Calculated properties

Crystal  Symmetry  Case  Method  Remark  Result
aqueous conversion of [Fe(C2O4)(OH)(H2O)3]⁻ (octahedral, quintet, ligand bound by 2 carboxyl O) to [Fe(C2O4)(OH)(H2O)2]⁻ (trigonal bipyramidal, quintet, ligand bound by 2 carboxyl O)  -  balanced by liquid water; ligand, in any protonation state: oxalate  r2SCAN-D4/SMD//B3LYP-D4 with no outer waters  not checked against measurements  standard free energy change ΔG° at 25 °C -3.4 kJ/mol
lanthanum- and hydrogen-doped tetragonal Hf0.5Zr0.5O2 (space group P42/nmc) with La on 3.12% of the cation sites and H on 1.56% of the anion sites  -  σ = 0, single SQS configuration, Zr16Hf15LaO63H  DFT-PBEsol  the same calculation in r2SCAN+rVV10 missed its lab check  mean strain-clamped static permittivity, electronic plus ionic 62.6; lowest principal low-frequency permittivity at constant strain, electronic plus ionic 20.1; second-largest principal static permittivity at constant strain 74.1; largest eigenvalue of the static dielectric tensor at fixed strain 93.6
Rh(111)/wz-Al0.86B0.14N(0001)/Rh(111) heterostructure under short-circuit conditions  -  MFM stack with abrupt interfaces, single-domain FE of 8 cation layers, lower-fraction cation in ordered zigzag chains, FCC rhodium strained to the FE lattice  TASK on r2SCAN+rVV10 geometries  the same calculation in HSE06 missed its lab check  electron injection barrier at the electrode from which the polarization points away 4.58 eV; Φn (P pointing toward the interface) 3.58 eV; EF − EV at the interface that the polarisation points away from 1.50 eV; Schottky barrier for holes ΦBp (P toward the contact) 2.49 eV
Al(CH3)2Cl + SiH(CH3)3 → AlH(CH3)2 + SiCl(CH3)3 (gas-phase ligand exchange)  -  -  ωB97X-D3(BJ)  -  ΔrS(298 K, 1 bar) -1.1 J/(mol K); zero-point vibrational energy contribution to the heat of reaction -4.9 kJ/mol
initially bare tetragonal SrTiO3(001), SrO-ended, after replacing 2.5 O per nm² by 2 Br each  -  reaction O(surface) + 2 HBr(g) → 2 Br(surface) + H2O(g), 1.21 nm² cell  HSE06//r2SCAN+rVV10  not checked against measurements; a rebuilt layer, which a real surface needn't reach  coverage-averaged reaction energy, 0 → this coverage -3.17 eV; mean ΔE_rxn from 0.8 nm⁻² up to this coverage -2.84 eV
monoclinic HfO2  P21/c  Al on Hf's site next to Sn on Hf's site, charge 0, spin 1/2, about C1 symmetry, nucleus: Al with 6 O at 1.85 to 2.11 Å, part of the defect, 2.11 Å from the atom with the most spin  r2SCAN on HSE06 geometries  a lower, rearranged state exists; the isotropic part lacks core polarization  ²⁷Al isotropic hyperfine coupling constant -15.4 MHz; axial part b of the aluminum-27 hyperfine interaction (A∥ = A_iso + 2b) 0.68 MHz
the reaction Rh(CH2CHCHCH2)Cp(g) + 1/2 CH3OH(g) → Rh(s) + CpH(g) + CH2CHCHCH2(g) + 1/2 HCHO(g)  -  -  CCSD(T) with measured sublimation enthalpies  -  change in enthalpy on reaction, ΔH, at 298 K 0.45 eV
CO-precovered Mo(110) (7.1 CO per nm²) with adsorbed CH3OH  -  cell cross-section 1.12 nm^2  rev-vdW-DF2  this method missed its lab check on clean surfaces  E_ads (negative if bound) -1.17 eV; ΔE_ads relative to the clean surface (positive = weaker adsorption) -0.33 eV
a (001) superlattice of perovskite SrTiO3 and CaTiO3  -  1 and 3 cation planes in turn, stress-free, space group Pmc21  r2SCAN+rVV10  not checked against measurements  maximum O displacement from the ideal position 0.45 Å
non-crystalline In–Ga–Zn oxide with [In]:[Ga]:[Zn] = 5:1:3  -  O atom (bonded to 1 In, 1 Ga and 1 Zn at 1.83 to 2.08 Å), melt-quench model no. 6, without defects  HSE06 on r2SCAN geometries  such values missed their lab check; a learned potential made the glass  ¹⁷O quadrupolar coupling constant C_Q 3.99 MHz
Si(100)-(2×1), with one F on each dimer atom  -  Al atom (bonded to 3 C, and to F of the surface) of intact adsorbed AlEt3, coverage 0.85 per nm²  PBEsol ΔSCF on r2SCAN+rVV10 geometries  not checked against measurements; at best metastable, as a reacted form is lower  Al 2p3/2 BE shift vs. Al bonded to 3 C in AlEt3(g) -1.16 eV
(-5 5 -6)/(-1 1 -4) asymmetric boundary (misorientation angle 28°) in CuAl2 (θ)  -  -  DFT-r2SCAN  -  excess volume divided by interface area, δV 0.04 Å
bixbyite Y2O3(111) after fluorination to 3.1 bridging F atoms per nm²  -  etch step *YF2 + *O + HF(g) + HF(g) → *YF2-F + *O-H + HF(g) (HF splitting its H-F bond over YF2 and O, with a second HF as the proton's relay), supercell cross-section 1.94 nm²  rev-vdW-DF2//r2SCAN+rVV10  not checked against measurements  ΔE (separated reactants → separated products) -1.48 eV; energy of the separated products relative to the separated reactants for the best site found -1.55 eV
CoCp2 adsorbed on GaN(0001), with NH2 on three in four of the top Ga atoms and NH3 on the rest  -  molecularly adsorbed at 0.95 per nm²  r2SCAN+rVV10  the slab has an unscreened polarization field  substrate deformation energy E_def,sub 0.01 eV; adsorbate contribution to the deformation energy 0.00 eV; ΔE_int of the deformed adsorbate and slab -0.54 eV; nonlocal dispersion component of E_ads -0.33 eV
non-crystalline In–Ga–Zn oxide with [In]:[Ga]:[Zn] = 2:3:1  -  In atom (neighbours O at 2.07, 2.09, 2.14, 2.15 and 2.46 Å; nearest metal In at 3.27 Å; 4.1 Å from the defect) at an O vacancy with one H 3.0 Å away (charge 0; as H on metal; the missing O was bonded to 2 Ga and 1 Zn; the metals nearest to the vacant site are Zn at 2.1 Å, In at 2.1 Å, In at 2.5 Å, Ga at 3.2 Å and Ga at 3.6 Å)  LAK on r2SCAN geometries  a learned potential made the glass; this form is never the stable one in HSE06  s-orbital spin population in the atom's PAW sphere 0.003 electrons; np↑ − np↓ within the atomic PAW sphere -0.001 electrons; d contribution to the atomic spin moment inside the PAW sphere 0.000 electrons
cubic iridium (Ir)  Fm-3m  cleavage along a (111) plane doped with Ni at Ir sites, Ni coverage 3.91 atoms nm⁻² or 1 per 4 primitive 1×1 cells, no net cell charge, cleavage through a 2.22 Å interlayer gap  r2SCAN+rVV10 on r2SCAN geometries  the same calculation in r2SCAN missed its lab check; r2SCAN probably overstates the clean faces' magnetism  E_seg per Ni atom (bulk → relaxed cleavage surface, negative values weaken cohesion) -0.01 eV; relative change in relaxed work of separation with respect to the pure crystal -0.1 %